Calculated properties

the aqueous cleavage of the Si-P bond of Si(OH)3-PH2 (a cluster model of phosphorus-doped silicon) by F⁻ (3 further explicit waters, etchant at 1 mol/L, associative path) was studied in r²SCAN-D4/SMD//B3LYP-D4 (remark: this method missed its lab check; the change with temperature is unreliable), where its common logarithm of the transition-state theory (TST) rate per bond per second in 1 molar etchant at 80 °C equals 6.3.
Within LAK on r²SCAN+rVV10 geometries, S-site-doped 2H-MoS2 (P63/mmc) with an atomic ratio Cl/(S + Cl) of 1% (3.7×10²⁰ cm⁻³) (bulk layered crystal, periodic array of neutral dopants, at the undoped r2SCAN+rVV10 lattice, site symmetry m, no spin-orbit coupling) (remark: not checked against measurements; another form is close in energy, and other methods may prefer it) is found to have a calculated mean energy of the in-gap dopant band (majority spin, VBM = 0) of 0.57 eV, a calculated lower edge of the majority-spin in-gap impurity band relative to the VBM of 0.55 eV, a calculated height of the majority-spin in-gap dopant band top above the VB edge of 0.59 eV, a fractional occupancy f of the majority-spin impurity band within the gap of 100 %, a Cl character of the majority-spin in-gap impurity band of 9 % and a contribution of the atoms neighboring Cl to the majority-spin in-gap impurity band of 63 %.
Within harmonic transition-state theory on rev-vdW-DF2, the reaction SiH4* → SiH3* + H* on Ni/Si-terminated NiSi(111) precovered with 1.9 dmap per nm² (1.54 nm² cell, dmap: 1-dimethylamino-2-propoxide) (remark: this method missed its lab check on clean surfaces' barriers; the layer rearranges into a lower form than its reference; the layer has a lower arrangement that the search missed) is found to have a log10 kb (s⁻¹ per site, unit coverages) at 300 °C of -0.4.
Within PBEsol ΔSCF on r²SCAN+rVV10 geometries, a surface Cu atom (bonded to 2 O; 1.1 Å below the adsorbate-free surface's top heavy atom; one of 2 alike) beside reacted AlMe3 (split into CH3Al (on O), CH3 (on O) and CH3CuO (with CuO from the slab, with no bond to the surface)) on bare Cu2O(111) (coverage 0.81 per nm²) (remark: its lab check passed, but had no case like this; another termination may be more stable; the surface is metastable, as it has a lower form; includes a rearrangement of the slab; other products may be lower; less sure for a transition metal in a compound) is found to have a binding energy offset of the copper 2p3/2 photoemission peak from the substrate's own peak of 0.14 eV.
The reaction La* + 3 Cl* + HNMe2(g) → La vacancy + LaCl2(NMe2)(g) + HCl(g) at a top La atom (originally bonded to 8 Cl) on LaCl3(10-10) slab (1.96 nm² cell) was studied in RPBE//r²SCAN+rVV10 (remark: r2SCAN+rVV10 missed its lab check on which materials etch), where its overall reaction energy per atom removed equals 3.47 eV.
Mo diffusion by exchange with a vacancy in RuSi [#221] (on Si's site, paired with a vacancy of Si) was studied in RPBE on r²SCAN geometries (remark: the same calculation in r2SCAN missed its lab check; an upper bound), where its Ea for diffusion at constant cv equals 2.64 eV.
An ordered monolayer of the alkyne C6H10 (R-C≡CH → RCC* + ½ H2, R = butyl) on clean Au(111) single-crystal surface (3.92 molecules per nm², 2 per cell) was studied in rev-vdW-DF2 (remark: not checked against measurements; without the herringbone reconstruction), where its ΔE_rxn per molecule (vs uncoated surface + gas, negative if favourable) equals -0.13 eV, its monolayer formation energy per unit area from the uncoated surface and the gas (negative if favourable) equals -0.5 eV/nm² and its work function of the bare surface equals 5.50 eV.
Within LC-ωPBE-D3(BJ)/SMD//B3LYP-D4, Si-B bond breaking in the B-doped Si model anion SiH2(OH)-BH3⁻ by NH2O⁻ in aqueous solution (3 further explicit waters, etchant at 1 mol/L, direct path with no adduct) (remark: this method missed its lab check; continuum solvation is poor at so high a charge) is found to have a largest free energy barrier at 25 °C measured from the reactants or any preceding minimum of 127.5 kJ/mol and a common logarithm of the transition-state theory (TST) rate per bond per second in 1 molar etchant at 25 °C of -9.5.
Within r2SCAN, cleavage through a sheet of Al on Ga sites in the (10-10) plane of GaN [#186] (wurtzite structure, 1.51 Al per nm² or 1 per 4 primitive cells of the plane, neutral cell, cut between atomic planes 1.84 Å apart, with Ga and N outermost on both sides) (remark: not checked against measurements) is found to have a segregation energy per Al atom from the bulk to the relaxed fracture surface (negative for an embrittler) of -0.09 eV, a relaxed (W_sep − W_sep,pure)/W_sep,pure of -0.6 % and an energy per unit cross-sectional area to cleave into two relaxed surfaces of 3.69 J m⁻².
Within PBEsol on rescaled r²SCAN geometries, a free-standing 2.31 nm thick (111) film of AlTi [#123] (indices of the four-atom cell, 10 atomic layers, 300 K, current along [1-10]) (remark: not checked against measurements; a lower magnetic state may have been missed; functionals differ widely on its moments) is found to have a ballistic conductance per width G/W at -0.2 eV relative to the Fermi level of 18.7 G₀/nm, a ballistic conductance per width G/W at -0.1 eV relative to the Fermi level of 18.0 G₀/nm, a ballistic conductance per width G/W at +0.1 eV relative to the Fermi level of 17.5 G₀/nm and a ballistic conductance per width G/W at +0.2 eV relative to the Fermi level of 15.6 G₀/nm.
C diffusion along the Σ17 (410)[001] symmetric tilt grain boundary in fcc Cu was studied in r2SCAN (remark: this method missed its lab check), where its Ea along [001], with any defect formation energy included equals 0.70 eV, its Ea along [1-40], with any defect formation energy included equals 1.48 eV, its activation energy difference relative to bulk diffusion, along the easiest direction equals -0.46 eV and its lowest grain-boundary diffusion activation energy relative to bulk, including the segregation energy equals -1.46 eV.
Co on the In site (Co(In)) in bixbyite In2O3 (charge -1, spin 3/2, on the In site with 6 O at a mean 2.19 Å, about C2 symmetry, nucleus: In with 6 O at 2.15 to 2.21 Å, 3.33 Å from the atom with the most spin, mean of 2 alike) was studied in PBEsol on HSE06 geometries (remark: the isotropic part lacks core polarization), where its ¹¹⁵In isotropic hyperfine constant equals -32.3 MHz and its b(¹¹⁵In) (A∥ = a + 2b) equals 0.28 MHz.
the reactant complex of the gas-phase ligand exchange Cu(P(CH3)3)Cp + AlCl3 → Cu(P(CH3)3)Cl + AlCpCl2 (singlet) was studied in PW6B95-D3(BJ)//ωB97X-D3(BJ) (remark: not checked against measurements), where its enthalpy relative to the separated reactants at 298 K equals -109.3 kJ/mol.
The band of the O-H stretch of weakly hydrogen-bonded OH bonded to Si (one mode per cell) at the reacting site before the step Ge-O-H* + Hf(NMe2)4 → Ge-O-Hf(NMe2)3* + HNMe2 (earlier: GeCl4 binds at O-H and loses Cl as HCl, then H2O replaces the grafted group's Cl with OH, releasing HCl (three times)) on hydroxylated α-cristobalite SiO2(101) (single silanols, 4.9 OH/nm²) (1.6 nm² cell) was studied in rev-vdW-DF2 (remark: such values missed their lab check in r2SCAN+rVV10), where its ω_harm equals 3617 cm-1.
the reaction MoN(PF3)3* → MoN(PF3)2* + PF3* on Mo/N-terminated β-Mo2N(001) was studied in rev-vdW-DF2 (remark: this method puts whole depositions too far uphill; the program warned about an electronic state), where its energy of reaction with all species adsorbed separately equals -0.08 eV.
Within transition-state theory on rev-vdW-DF2 on r²SCAN+rVV10 geometries, one H2 molecule in amorphous LaAlO3 (remark: not checked against measurements; a learned potential made the glass; for the intact gas, which may also react with the glass; uncertain by an order of magnitude or more; a real film may be far more permeable; in some cells the gas reacts beyond the saddle, or a lower path may be missing) is found to have a median log10 gas permeability over 5 cells (mol·m⁻¹·s⁻¹·Pa⁻¹, dilute limit, 25 °C) of -39.4, a median log10 gas permeability over 5 cells (mol·m⁻¹·s⁻¹·Pa⁻¹, dilute limit, 200 °C) of -29.9 and a median log10 gas permeability over 5 cells (mol·m⁻¹·s⁻¹·Pa⁻¹, dilute limit, 400 °C) of -25.2.
Within DD-r²SCAN, H in an interstitial position adjacent to Ca on the Al site (H(i)–Ca(Al)) in alpha-Al2O3 [#167] (in its lowest form at each charge) (remark: the supercell may bias an open shell's anisotropy; not checked against measurements) is found to have a rate of change of the formation energy with equibiaxial tensile strain in (001), charge +2, Fermi level at the top of the valence band of -250 meV/%, a rate of change of the formation energy with uniaxial-stress tensile strain along [100], q = +2, Fermi energy at the valence band edge, lowest value over orientations of -135 meV/% and an upper limit over orientations of the formation energy vs. tensile strain slope, uniaxial stress along [100], charge +2, Fermi energy at the valence band edge of -20 meV/%.
Within r²SCAN+rVV10//rev-vdW-DF2, the decomposition of surface-bound BH2F to surface-bound BH2 and fluorine adatom on Rh(100) (remark: not checked against measurements) is found to have an energy of reaction with all species adsorbed separately of -1.94 eV.
Within PBE0-D3(BJ) on r²SCAN+rVV10 geometries, the reaction Hf-O + H2 → Hf-H + H-O of one molecule with one Hf-O bond in amorphous Hf2Si2O5N2 (at one 1.96 Å bond picked for a low transition state, with the attacked Hf bonded to 4 O and 2 N, and the leaving O to 1 Si and 1 Hf at an angle of 131° to the bond) (remark: not checked against measurements; a learned potential made the glass; the search is unsure in glasses with a metal) is found to have an energy of the molecular precursor state relative to the gas-phase molecule plus the empty glass of 0.18 eV.
An O atom (bonded to 1 In and 3 Zn at 1.92 to 2.13 Å) in amorphous InGaZnO_x (In/Ga/Zn molar ratio 1/3/6) (defect-free, quenched sample 5) was studied in r2SCAN (remark: such values missed their lab check; a learned potential made the glass), where its ¹⁷O quadrupolar coupling constant C_Q equals -1.84 MHz and its asymmetry ηQ of the quadrupole coupling tensor equals 0.72.
The ligand transfer F* + HCl → Cl* + HF, which hands Cl to the added Zn atom (originally bonded to 5 F) on ZnF2(110) with an extra ZnF2 formula unit (1.65 nm² cell) was studied in ωB97M-V//r²SCAN+rVV10 (remark: not checked against measurements), where its pre-reaction adsorption energy, negative for a bound state equals -0.60 eV, its reaction energy before product desorption, relative to the separated reactants equals -0.84 eV and its ΔE (separated reactants → separated products, most stable surface structure found) equals -0.42 eV.
Mo interstitial in a-La2Si2O7 (Fermi level at mid-gap) was studied in r²SCAN+rVV10 on r²SCAN geometries (remark: not checked against measurements; a learned potential made the glass; a higher charge may be more stable), where its lowest-energy charge state equals 4 e.
Within r2SCAN, monoclinic P21/c Hf0.5Zr0.5O2 co-doped with Y (6.25%) and P (6.25%) on the cation sublattice (stress-free, one quasi-random Hf14Zr14Y2P2O64 cell) (remark: not checked against measurements) is found to have a total energy relative to the ferroelectric orthorhombic phase (Pca21) of -54.2 meV per formula unit.
A free-standing 0.76 nm diameter [110] nanowire of PtAl2 [Fm-3m] (11 atoms per repeat, as Al7Pt4, 300 K, current along the wire) was studied in PBEsol + non-self-consistent spin-orbit coupling on rescaled r²SCAN geometries (remark: not checked against measurements; run without spin, though it may be magnetic), where its ballistic conductance equals 3.07 G₀, its area-normalized ballistic conductance equals 0.529 ×10¹⁵ S/m², its ballistic G/A as a fraction of the bulk value equals 0.617 and its conductivity ratio σ/σ_bulk assuming equal, constant relaxation times equals 0.291.